First-principles data

| formula | space group | system | theory | remark | result |
|---|---|---|---|---|---|
| cubic Y2O3 | Ia-3 | Ge on the Y site, on Y bonded to 6 O at 2.28 Å on average, magnetization 1 μB per cell at charge 0 and 0 μB per cell at charge -1 | HSE06 | one charge is never the lowest (negative U); such values missed their lab check | relaxation energy (charge 0, from the geometry of charge -1) 1.40 eV; relaxation energy (charge -1, from the geometry of charge 0) 1.61 eV |
| tetragonal ordered Ge0.25Si0.75 | P-4m2 | Y on the Si site, chemically ordered alloy, 2g lattice site, coordination shell of 2 Si and 2 Ge with mean radius 2.38 Å | r²SCAN with HSE06 band edges | a charge may not be stable; unreliable, as a larger cell changes the relaxation energy greatly; this method missed its lab check on levels | relaxation energy (electron capture at charge 0) 0.59 eV |
| cubic C | Fd-3m | H in an interstitial position adjacent to B at a substitutional site, spin state with total moment 0 μB for defect charge 0 and 1 μB for defect charge -1 | HISS | the pair isn't bound at some charges; such values missed their lab check | relaxation energy (charge 0, from the geometry of charge -1) 1.70 eV |
| 4H-SiC | - | P on the Si site adjacent to P on the C site, at the h site of C and the k site of Si, spin moment 1 μB in charge state +1 and 0 μB in charge state 0 | r2SCAN | one charge is never the lowest (negative U); such values missed their lab check | relaxation energy (charge +1, from the geometry of charge 0) 0.77 eV; Huang Rhys factor (charge +1, from the geometry of charge 0) 15; effective phonon energy (charge +1, along the +1/0 configuration coordinate) 46 meV; relaxation energy (charge 0, from the geometry of charge +1) 0.50 eV; Huang Rhys factor (charge 0, from the geometry of charge +1) 9.8; effective phonon energy (charge 0, along the +1/0 configuration coordinate) 46 meV |
| diamond cubic Si | Fd-3m | C in an interstitial position adjacent to Bi at a substitutional site, spin state with total moment 1 μB for defect charge 0 and 0 μB for defect charge -1 | HSE06 | such values missed their lab check | relaxation energy (charge 0, from the geometry of charge -1) 0.10 eV; Huang Rhys factor (charge 0, from the geometry of charge -1) 3.7; effective phonon energy (charge 0, along the 0/-1 configuration coordinate) 27 meV; relaxation energy (charge -1, from the geometry of charge 0) 0.10 eV; Huang Rhys factor (charge -1, from the geometry of charge 0) 3.6; effective phonon energy (charge -1, along the 0/-1 configuration coordinate) 27 meV |
| zinc-blende InP | - | Ti on the In site, spin state with total moment 0 μB for defect charge +1 and 1 μB for defect charge 0 | DD-r²SCAN | such values missed their lab check | relaxation energy (charge +1, from the geometry of charge 0) 0.18 eV; Huang Rhys factor (charge +1, from the geometry of charge 0) 6.9; effective phonon energy (charge +1, along the +1/0 configuration coordinate) 25 meV; relaxation energy (charge 0, from the geometry of charge +1) 0.18 eV; Huang Rhys factor (charge 0, from the geometry of charge +1) 6.9; effective phonon energy (charge 0, along the +1/0 configuration coordinate) 24 meV |
| wurtzite AlN | - | missing N atom adjacent to Zn on the Al site, spin state with total moment 1 μB for defect charge +1 and 0 μB for defect charge 0 | HISS | such values missed their lab check | relaxation energy (charge +1, from the geometry of charge 0) 1.16 eV; Huang Rhys factor (charge +1, from the geometry of charge 0) 35; effective phonon energy (charge +1, along the +1/0 configuration coordinate) 29 meV; relaxation energy (charge 0, from the geometry of charge +1) 1.27 eV; Huang Rhys factor (charge 0, from the geometry of charge +1) 32; effective phonon energy (charge 0, along the +1/0 configuration coordinate) 35 meV |
| cubic ZnTe | F-43m | Ge on the Zn site, spin state with total moment 0 μB for defect charge +2 and 1 μB for defect charge +1 | HSE06 | such values missed their lab check | relaxation energy (charge +2, from the geometry of charge +1) 0.31 eV; Huang Rhys factor (charge +2, from the geometry of charge +1) 19; effective phonon energy (charge +2, along the +2/+1 configuration coordinate) 15 meV; relaxation energy (charge +1, from the geometry of charge +2) 0.33 eV; Huang Rhys factor (charge +1, from the geometry of charge +2) 21; effective phonon energy (charge +1, along the +2/+1 configuration coordinate) 15 meV |
| m-HfO2 | - | Li in an interstitial position adjacent to Ti on the Hf site, spin state with total moment 1 μB for defect charge 0 and 2 μB for defect charge -1 | r2SCAN | such values missed their lab check | relaxation energy (charge 0, from the geometry of charge -1) 0.77 eV; Huang Rhys factor (charge 0, from the geometry of charge -1) 14; effective phonon energy (charge 0, along the 0/-1 configuration coordinate) 45 meV; effective phonon energy (charge -1, along the 0/-1 configuration coordinate) 40 meV |
| alpha-Al2O3 | R-3c | N on the O site, spin state with total moment 1 μB for defect charge 0 and 0 μB for defect charge -1 | r2SCAN | such values missed their lab check | relaxation energy (charge 0, from the geometry of charge -1) 1.38 eV; Huang Rhys factor (charge 0, from the geometry of charge -1) 19; effective phonon energy (charge 0, along the 0/-1 configuration coordinate) 65 meV; relaxation energy (charge -1, from the geometry of charge 0) 1.47 eV; Huang Rhys factor (charge -1, from the geometry of charge 0) 19; effective phonon energy (charge -1, along the 0/-1 configuration coordinate) 68 meV |
| MgO | Fm-3m | Zr on Mg's site, net spin 0 μB at charge +2 and 1 μB at charge +1 | DD-r²SCAN | such values missed their lab check | relaxation energy (charge +2, from the geometry of charge +1) 1.35 eV; Huang Rhys factor (charge +2, from the geometry of charge +1) 16; effective phonon energy (charge +2, along the +2/+1 configuration coordinate) 80 meV; relaxation energy (charge +1, from the geometry of charge +2) 1.37 eV; Huang Rhys factor (charge +1, from the geometry of charge +2) 17; effective phonon energy (charge +1, along the +2/+1 configuration coordinate) 78 meV |
| beta-Ga2O3 | C2/m | missing O atom adjacent to Ti on the Ga site, 6 O around the Ga site (mean 2.00 Å) and 3 Ga around the O site (mean 1.87 Å), M = 0 μ_B for charge +1, 1 μ_B for charge 0 | HISS | the pair isn't bound at some charges; such values missed their lab check | relaxation energy (charge +1, from the geometry of charge 0) 1.17 eV; Huang Rhys factor (charge +1, from the geometry of charge 0) 25; effective phonon energy (charge +1, along the +1/0 configuration coordinate) 41 meV; relaxation energy (charge 0, from the geometry of charge +1) 1.29 eV; Huang Rhys factor (charge 0, from the geometry of charge +1) 28; effective phonon energy (charge 0, along the +1/0 configuration coordinate) 41 meV |